First-principles data

a shorted capacitor of wurtzite Al0.67Sc0.33N (0001) between Al(111) electrodes, 8 cation planes thick, ordered alloy with zigzag chains of the rarer cation, fcc Al strained to fit the film, abrupt single-domain model, with 2/3 N added for each outermost cation at its top interface, polarized toward the top interface, planes counted from the interface that the polarization points away from by r²SCAN+rVV10 (remark: not checked against measurements; an electrode reconstructed) -> density of states at the Fermi level in cation plane 1 0.024 per eV per cation, density of states at the Fermi level in cation plane 2 0.0026 per eV per cation, density of states at the Fermi level in cation plane 3 0.00049 per eV per cation, density of states at the Fermi level in cation plane 4 0.00011 per eV per cation, density of states at the Fermi level in cation plane 5 3.4e-05 per eV per cation, density of states at the Fermi level in cation plane 6 0.00038 per eV per cation